Simulation summary

According to HSE06 on r2SCAN geometries, an O atom (bonded to 4 In at 2.12 to 2.26 Å) in amorphous In-Ga-Zn oxide (In:Ga:Zn = 3:1:1) (defect-free, quenched sample 7) (remark: such values missed their lab check; a learned potential made the glass) has an electric quadrupole coupling constant C_Q of the O-17 nucleus of 2.94 MHz. At the HSE06//r2SCAN+rVV10 level, the removal of one surface atom as AsCl3(g) on In0.5Ga0.5As(110) surface carrying 5.5 adsorbed chlorine atoms per nm², with no adsorbates beforehand (1.46 nm² cell) (remark: not checked against measurements; a rebuilt layer, which a real surface needn't reach; an upper bound; the alloy is an ordered stand-in) shows a removal energy at the easiest site found, with any ligands taken from the surface of 3.10 eV. According to r2SCAN with HSE06 band edges + a polaron self-interaction correction, an indium-on-lanthanum substitution in cubic lanthanum oxide in Ia-3 (on the 8a site with 6 O neighbours at a mean 2.45 Å) (remark: a charge may not be stable) has a zero-phonon line for electron capture in charge state +1 of 4.18 eV, a Franck-Condon shift dFC for capture of an electron by a center of charge +1 of 1.17 eV, an average phonon energy ⟨ħω⟩ for electron trapping at a defect of charge +1 of 46 meV, a lower limit of the Huang-Rhys parameter for electron capture at q = +1 of 25.3, a classical energy barrier to non-radiative electron capture by the defect in charge state +1 of 1.93 eV and a 300 K emission peak width (FWHM) for capture of a CBM electron by the +1 charge state of 0.65 eV. At the HSE06-D3(BJ)//r2SCAN+rVV10 level, the reaction Zr* + 4 F* + 2 C2H6(g) → Zr vacancy + ZrF2(C2H5)2(g) + 2 HF(g) at a top Zr atom (originally bonded to 6 F; already out on the surface, 6.4 Å from its lattice site) on F-terminated m-ZrO2(-111) (18.0 F nm⁻²) (in a rebuilt form of the surface, 1.33 nm² cell) (remark: r2SCAN+rVV10 missed its lab check on which materials etch; the surface has many rebuilt forms, and lower ones may exist; the surface is metastable, as it has a lower form) shows an overall reaction energy, normalized per atom removed of 7.25 eV.